Computed values

Within HSE, the ($\mathrm{H_{i}}$–$\mathrm{O_{i}}$) defect complex in polar orthorhombic HfO$_{2}$ (space group #29) (charge 0, spin 1/2, about C1 symmetry, nucleus: Hf with 8 O at 2.07 to 2.25 Å, 2.22 Å from the atom with the most spin) (remark: this charge is never the stable one; the electron may be partly the host's own; the isotropic part lacks core polarization) is found to have an isotropic hyperfine coupling constant of ¹⁷⁷Hf of -21.8 MHz and an axial part (A∥ − A$_{iso}$)/2 of the ¹⁷⁷Hf hyperfine tensor of -1.04 MHz.